Simulation summary

Calculations on interstitial H in amorphous In-Si-Zn oxide (In:Si:Zn = 3:1:2) (mean over O sites bonded to 2 In + 2 Zn) with DFT (r2SCAN) (remark: a learned potential made the glass; not checked against measurements) yield an energy relative to the average O site, charge +1 of -0.24 eV.